Calculated properties

| Formula | Symmetry | Case | Method | Energy relative to the R3c ordering [meV/atom] |
|---|---|---|---|---|
| GaAlO3 | R32 | R32 order with 75% unlike pairs | MACE-MPA-0 (machine-learned potential) | 3.314 |
| LN | R3 | R3-ordered, unlike-pair fraction 43% | SevenNet-0 (machine-learned potential) | 118.4 |